r²SCAN+U gives Cr2Ni3O8 (C2221) an electron effective mass me* along the c direction of 2.0 m0, an a-axis electron effective mass of 2.7 m0 and an electron effective mass along the b axis of 3.5 m0.
r²SCAN+rVV10 predicts that C17H16Cl2N2 (P-1) has an electron effective mass in a direction tilted 3 degrees from the a axis of 3.2 m0 and an effective electron mass at 8° to the b* axis of 13 m0.
r²SCAN+rVV10 predicts that TlScIn2Br6 (R-3) has an in-plane (ab) electron effective mass of 1.4 m0 and an electron effective mass me* along the c direction of 0.91 m0.
r2SCAN meta-GGA predicts that CaC2 (R-3m) has an in-plane (ab) electron effective mass of 0.74 m0 and an electron effective mass me* along the c direction of 1.1 m0.
r²SCAN+rVV10 gives Br6PuSn (C2/m) an electron effective mass in a direction tilted 9 degrees from the a axis of 5.2 m0 and an electron effective mass at 9° from the normal to the ab plane of 24 m0.
r2SCAN meta-GGA predicts that O6PdV2 (C2/c) has an electron effective mass along a direction 14° from [001] of 2.1 m0, an effective mass of conduction electrons along a direction inclined 14° to the reciprocal lattice vector a* of 3.0 m0 and an electron effective mass along the b axis of 3.1 m0.
r²SCAN+rVV10 predicts that Cl6HgPuRb2 (P-1) has an effective mass of electrons at an angle of 13° to [1−11] of 8.9 m0, an effective mass of electrons at an angle of 17° to [11−1] of 25 m0 and an effective mass of electrons at an angle of 17° to [011] of 27 m0.
r²SCAN+U predicts that Ca3Mo2Si4O14 (C2/c) has an effective mass of conduction electrons along a direction inclined 8° to the reciprocal lattice vector a* of 0.48 m0, an electron effective mass along a direction 8° from [001] of 0.56 m0 and an electron effective mass along the b axis of 0.57 m0.
r²SCAN+rVV10 predicts that C15H9BrN2O (P-1) has an effective mass of electrons at an angle of 16° to [110] of 3.2 m0, an electron effective mass at 17° from the normal to the ab plane of 7.9 m0 and an effective mass of electrons at an angle of 16° to [1−10] of 32 m0.
r2SCAN meta-GGA gives KO4RbTe (Ama2) an electron effective mass me* along the c direction of 0.62 m0, an electron effective mass along the b axis of 0.67 m0 and an a-axis electron effective mass of 0.69 m0.
r2SCAN meta-GGA gives AsO7Sc3 (C2221) an a-axis electron effective mass of 1.1 m0, an electron effective mass me* along the c direction of 1.5 m0 and an electron effective mass along the b axis of 3.7 m0.
r2SCAN meta-GGA gives Ga2InN3 (Cmc21) an electron effective mass me* along the c direction of 0.14 m0, an electron effective mass along the b axis of 0.15 m0 and an a-axis electron effective mass of 0.15 m0.
r²SCAN+rVV10 predicts that C6H16Cl2N2O3 (P21) has an electron effective mass along a direction 9° from [001] of 15 m0, an electron effective mass along the b axis of 17 m0 and an effective mass of conduction electrons along a direction inclined 9° to the reciprocal lattice vector a* of 33 m0.
r²SCAN+U gives Sr6Co5O15 (C2) an electron effective mass in a direction tilted 2 degrees from the a axis of 16 m0.
r2SCAN meta-GGA predicts that hilgardite-type B5Ba2ClO9 has an electron effective mass along the b axis of 0.70 m0, an electron effective mass me* along the c direction of 0.80 m0 and an a-axis electron effective mass of 0.85 m0.
r2SCAN meta-GGA predicts that ZnP4 (P41212) has an in-plane (ab) electron effective mass of 1.3 m0 and an electron effective mass me* along the c direction of 2.1 m0.
r2SCAN meta-GGA gives F12NaRh3Tl2 (R-3m) an in-plane (ab) electron effective mass of 2.7 m0.
r²SCAN+rVV10 gives AgBr6LiPd (P-31c) an in-plane (ab) electron effective mass of 1.3 m0 and an electron effective mass me* along the c direction of 1.4 m0.
r²SCAN+rVV10 predicts that Br4ClI3K8 (R-3m) has an in-plane (ab) electron effective mass of 0.39 m0 and an electron effective mass me* along the c direction of 0.38 m0.
r2SCAN meta-GGA gives CsO6PaU (Imma) an electron effective mass along the b axis of 10 m0.
r²SCAN+rVV10 predicts that La4N2PTe2 (C2/m) has an electron effective mass me* along the c direction of 3.2 m0, an electron effective mass along the b axis of 7.7 m0 and an effective electron mass along a* of 15 m0.
r2SCAN meta-GGA gives BaF6Ge (R-3m) an in-plane (ab) electron effective mass of 0.60 m0 and an electron effective mass me* along the c direction of 0.65 m0.
r²SCAN+rVV10 predicts that Cl4KLiMg (P21/m) has a [101]-direction electron mass of 0.44 m0, an electron effective mass along the b axis of 0.45 m0 and an effective mass of electrons at an angle of 15° to [10−1] of 0.46 m0.
r2SCAN meta-GGA gives H6MgRb4 (P4/mnc) an in-plane (ab) electron effective mass of 0.54 m0 and an electron effective mass me* along the c direction of 0.49 m0.